SnGeSi2O8 (space group P321), P321 order with 100% unlike pairs
functional: GGA-PBEsol
energy relative to the P3 ordering: 0.022 meV per atom

trigonal ordered Ge$_{0.25}$Si$_{0.75}$O$_{2}$ (space group P321)
functional: revTPSS
remark: doubtful: it includes the strain energy of another functional's geometry
energy relative to the P3 ordering: -7.015 meV per atom